Computed values

- CuAu-ordered Ga2PAs, biaxially strained by -1% in the (001) plane: HSE06@PBE calculated direct band gap 1.983 eV [experimental value: GaP0.5As0.5 (alloy, F-43m): smallest direct gap 2.04 eV (polycrystal, 1e+17 carriers per cm³, 300 K, electroreflectance)]
- Ga2Al3InN6 [P1]: r²SCAN calculated direct band gap 2.667 eV